Computed values

bixbyite In2O3 in Ia-3, Bi on In's site, charge +2, on the In site with 6 O at 2.18 Å, atom: In with 6 O at 2.10 to 2.30 Å, 3.4 Å from the defect; r2SCAN; ground-state partial charge on indium from Bader analysis 1.93 e; In Bader charge variation ΔQ with respect to the perfect lattice 0.00 e
gaseous Co(HCOO)Cp; PW6B95-D3(BJ)//ωB97X-D3(BJ); energy of the doublet relative to the quartet 29.0 kJ/mol
amorphous In-Ga-Zn oxide (In:Ga:Zn = 4:2:3), O atom (bonded to 1 In and 2 Ga at 1.88 to 2.18 Å), defect-free, quenched sample 2; LAK on r2SCAN geometries (remark: such values missed their lab check; a learned potential made the glass); nuclear quadrupole coupling constant C_Q of ¹⁷O 5.16 MHz
D513 Cu2Al3(11-20) with 7.8 O atoms per nm², deposited at random and annealed, 2 structures sampled and averaged, surface repeat unit of 142 Å²; r2SCAN; average interfacial Al-O bond length (added atoms to substrate) 1.76 Å; average interfacial Cu-O bond length (added atoms to substrate) 2.08 Å
anatase cell of 16 TiO₂ units with 1 Al and 1 Sb occupying Ti positions, lowest-energy configuration found, zero stress, space group Pmm2; PBEsol (remark: not checked against measurements); minimum Γ-point optical phonon wavenumber (48-atom cell, without LO/TO splitting) 68 cm-1; Gamma-point frequency of the top optical branch (48-atom cell, nonanalytic term omitted) 813 cm-1
Al₂O₃ on In₀.₅Ga₀.₅As(001) with As termination, Al atom (bonded to 4 O at 1.71 to 1.88 Å; 5.8 Å into the amorphous Al2O3 from the interface) in a stack; HSE06 (remark: one small model of the interface; the alloy is an ordered stand-in); Al IAO charge (ground state) 1.36 e
alpha-quartz SiO₂ in #154, point defect Naᵢ, total magnetic moment 1 μB for q = 0 and 0 μB for q = -1, metastable configuration at q = 0; HISS (remark: one charge is never the lowest (negative U); such values missed their lab check); FWHM at 0 K of the luminescence from hole capture by a centre of charge -1 0.67 eV
monoclinic (P21/c) Hf0.5Zr0.5O2 with uncompensated vacancies on 3.12% of the O sites, clamped to the polar phase's (001) plane at 0% biaxial strain, in its own lowest orientation, one quasi-random Hf16Zr16O62 cell; r2SCAN+rVV10 (remark: not checked against measurements); min(a_pc, b_pc, c_pc) 5.041 Å; intermediate-length cell edge in the pseudocubic setting 5.240 Å; longest pseudocubic lattice parameter 5.247 Å
H atom transfer from adsorbed CNH to the Al-terminated Al₃Ta(110) surface, leaving CN*; harmonic transition-state theory on r2SCAN+rVV10//rev-vdW-DF2 (remark: the same calculation in rev-vdW-DF2 missed its lab check on barriers); log10 of the forward rate constant in s⁻¹ at 200 °C 3.2; log10 of the forward rate constant in s⁻¹ at 300 °C 4.9; log10 of the forward rate constant in s⁻¹ at 400 °C 6.2; lg(k_rev/s⁻¹) at 300 °C, site-normalised, unit coverages 3.4
InGaZnO₄ (amorphous, quench rate = 270 K/ps), Ga atom (neighbours O at 1.82, 1.84, 1.86, 2.02 and 2.24 Å; nearest metal Zn at 2.99 Å; 2.67 Å from the defect) at interstitial H (charge +1; as a hydroxyl; nearest metals Zn at 2.6 Å, Ga at 2.7 Å, In at 2.7 Å, Zn at 2.7 Å and Zn at 2.8 Å); HSE06 ΔSCF on r2SCAN geometries (remark: not checked against measurements; a learned potential made the glass; without the cell's charged background, about 0.2 eV higher per unit of positive charge); Ga 2p binding energy relative to the average for gallium in the defect-free film 0.28 eV
SiCl₂CH₃(ads) → SiClCH₃(ads) + Cl(ads) on hexagonal MoSi₂(10-11) (Si termination); rev-vdW-DF2; Si–Cl distance in the transition state, breaking bond 2.35 Å; imaginary frequency of the transition state (magnitude, rigid slab) 22 cm-1; net charge on the adsorbate at the saddle point (Bader partitioning) -0.39 e; ZPE(TS) − ZPE(reactant state) -0.03 eV
free-standing wurtzite (P6_3mc) AlN(0001) slab with 6 cation layers, 2×2 cell, adsorbates: OH⁻ (positive face) and H⁺ (negative face), coverage 3 per 33 Å² on each face; r2SCAN+rVV10 (remark: not checked against measurements); surface energy (mean of both faces, relative to the crystal and free H2O at 0 K) 0.0 J/m2; E_rel (refs. bulk P63mc WZ and free H₂O, 0 K) -7.5 meV per cation; energy of reaction of the pristine film with H₂O, per charge pair formed on its faces (negative if exothermic) -5.610 eV
NaBa₂O in #67, r2SCAN-relaxed structure, a < c < b; PBEsol (remark: without dispersion, so weakly bound layers or chains may lie too far apart); ballistic-limit conductance per cross-sectional area, current crossing the (001) plane 0.142 ×10¹⁵ S/m²; ballistic-limit conductance per cross-sectional area, current crossing the (100) plane 0.172 ×10¹⁵ S/m²; ballistic-limit conductance per cross-sectional area, current crossing the (010) plane 0.195 ×10¹⁵ S/m²; ballistic-limit conductance per cross-sectional area, current crossing the (110) plane 0.186 ×10¹⁵ S/m²; ballistic-limit conductance per cross-sectional area, current crossing the (101) plane 0.176 ×10¹⁵ S/m²; ballistic-limit conductance per cross-sectional area, current crossing the (011) plane 0.174 ×10¹⁵ S/m²
reaction Ir(EtCp)(chd)(g) + 69/2 N2O(g) → Ir(s) + 13 CO2(g) + 69/2 N2(g) + 17/2 H2O(g), chd: 1,3-cyclohexadiene; RPBE//rev-vdW-DF2 (remark: this method missed its lab check, putting depositions too far uphill); ΔE_rxn (electronic) -84.69 eV; Δ_rG at 200 °C, p_i = 1 bar for every gas -101.06 eV; Δ_rG at 300 °C, p_i = 1 bar for every gas -104.15 eV; Δ_rG at 400 °C, p_i = 1 bar for every gas -107.30 eV
the intermediate in the aqueous cleavage of the Si-N bond of Si(OPO(OH)2)(OH)2-NHSiH3 (a cluster model of nitride in phosphoric acid) by H3PO4, 3 further explicit waters, etchant at 1 mol/L, associative path; at this point: adduct; B3LYP-D4/C-PCM; Si–N distance to the leaving group 1.953 Å
reaction Al(C2H5)3(g) + Ni(CO)4(g) → NiAl(s) + 3 C2H4(g) + 4 CO(g) + 3/2 H2(g); RPBE//rev-vdW-DF2 (remark: this method missed its lab check, putting depositions too far uphill); ΔE_rxn (electronic) 3.70 eV; Δ_rG at 200 °C, p_i = 1 bar for every gas -0.99 eV; Δ_rG at 300 °C, p_i = 1 bar for every gas -1.84 eV; Δ_rG at 400 °C, p_i = 1 bar for every gas -2.68 eV